* cubic boron nitride, nitrogen-site fluorine, charge-neutral: PBEsol (remark: from a small supercell, whose images affect the defect strongly; rough, as a distortion around the defect is nearly unstable) spring constant for stretching between fluorine and the closest boron atom -2.8 eV/Å², bond-stretching force constant between fluorine and each of its 2nd to 4th closest boron atoms -2.3 eV/Å²